Calculated properties

| formula | space group | method | min. optical phonon freq. at Γ (imag. as negative) [cm-1] |
|---|---|---|---|
| In2Ga3As2Sb3 | R3m | PBEsol | 28.05 |
| Pb₂SeBr₂ | R3̄m, rhombohedral | rVV10 | 39.61 |